Computed values

An O atom (bonded to 2 In and 1 Ga; 3.12 Å from the defect) at an O vacancy with one H 2.6 Å away (charge -1; as H on metal; the missing O was bonded to 3 In and 1 Zn; the metals nearest to the vacant site are In at 1.8 Å, Zn at 2.3 Å, In at 2.3 Å, In at 2.6 Å and Zn at 2.8 Å) in amorphous In-Ga-Zn-O (In:Ga:Zn = 2:1:3) was studied in HSE06 on r2SCAN geometries (remark: such values missed their lab check; a learned potential made the glass; it may ionize in a larger cell; metals trap two of the electrons, and in HSE06 such forms are almost never as stable as charge +1), where its quadrupole coupling C_Q of ¹⁷O equals 5.10 MHz. An O atom (bonded to 4 In; 3.43 Å from the defect) at interstitial H (charge +1; as a hydroxyl; nearest metals Zn at 2.5 Å, In at 2.8 Å, In at 2.9 Å, In at 2.9 Å and In at 3.0 Å) in amorphous In-Ga-Zn-O (In:Ga:Zn = 10:1:1) was studied in r2SCAN (remark: such values missed their lab check; a learned potential made the glass), where its quadrupole coupling C_Q of ¹⁷O equals -3.14 MHz and its field-gradient asymmetry η equals 0.27. Within r2SCAN, an O atom (bonded to 1 In, 1 Ga and 1 Zn; 3.24 Å from the defect) at an O vacancy holding two H (charge +2; as one H on metal and a hydroxyl; the missing O was bonded to 1 In, 1 Ga and 2 Zn; nearest metals Ga at 1.9 Å, Zn at 2.0 Å, In at 2.6 Å, Ga at 3.3 Å and Zn at 3.5 Å) in amorphous In-Ga-Zn-O (In:Ga:Zn = 1:1:4) (remark: such values missed their lab check; a learned potential made the glass; the structure isn't a minimum in HSE06) is found to have a quadrupole coupling C_Q of ¹⁷O of 4.94 MHz and a field-gradient asymmetry η of 0.52. Within LAK on r2SCAN geometries, an O atom (bonded to 4 In; 3.89 Å from the defect) at an O vacancy holding one H (charge -1; as H on metal; the missing O was bonded to 2 In and 1 Ga; nearest metals In at 1.9 Å, In at 2.0 Å, Ga at 2.8 Å, In at 3.4 Å and In at 3.4 Å) in non-crystalline In-Ga oxide of metal composition In:Ga = 2:1 (remark: such values missed their lab check; a learned potential made the glass; it may ionize in a larger cell; metals trap two of the electrons, and in HSE06 such forms are almost never as stable as charge +1; includes a lasting rearrangement of the glass) is found to have a quadrupole coupling C_Q of ¹⁷O of -1.90 MHz. An O atom (bonded to 1 Ga and 2 Zn; 2.68 Å from the defect) at interstitial H (charge -1; as H on metal; nearest metals Zn at 1.7 Å, Ga at 1.8 Å, Zn at 3.1 Å, Zn at 3.2 Å and Ga at 3.2 Å) in non-crystalline Ga-Zn oxide of metal composition Ga:Zn = 1:1 was studied in LAK on r2SCAN geometries (remark: such values missed their lab check; a learned potential made the glass; usually not the lowest form at this charge), where its quadrupole coupling C_Q of ¹⁷O equals 4.17 MHz. Within LAK on r2SCAN geometries, an O atom (bonded to 1 Ga and 3 Zn; 3.99 Å from the defect) at interstitial H (charge -1; as H on metal; nearest metals Zn at 1.7 Å, Ga at 1.7 Å, Zn at 2.7 Å, Zn at 3.0 Å and Zn at 3.1 Å) in non-crystalline Ga-Zn oxide of metal composition Ga:Zn = 1:2 (remark: such values missed their lab check; a learned potential made the glass; usually not the lowest form at this charge) is found to have a quadrupole coupling C_Q of ¹⁷O of 2.94 MHz. Within HSE06 on r2SCAN geometries, an O atom (bonded to 3 In and 1 Ga; 2.55 Å from the defect) at an O vacancy holding one H (charge +1; as H on metal; the missing O was bonded to 3 In and 1 Ga; nearest metals In at 2.3 Å, In at 2.4 Å, Ga at 2.4 Å, In at 2.5 Å and Ga at 2.8 Å) in amorphous In-Ga-Zn-O (In:Ga:Zn = 2:3:1) (remark: such values missed their lab check; a learned potential made the glass) is found to have a quadrupole coupling C_Q of ¹⁷O of 2.91 MHz. Within HSE06 on r2SCAN geometries, an O atom (bonded to 3 Ga; 3.85 Å from the defect) at an O vacancy holding two H (charge +2; as one H on metal and a hydroxyl; the missing O was bonded to 3 Ga; nearest metals Ga at 1.8 Å, Ga at 1.9 Å, Ga at 2.3 Å, Ga at 3.0 Å and Ga at 3.7 Å) in Ga2O3 in the amorphous phase (remark: such values missed their lab check; a learned potential made the glass) is found to have a quadrupole coupling C_Q of ¹⁷O of 5.03 MHz.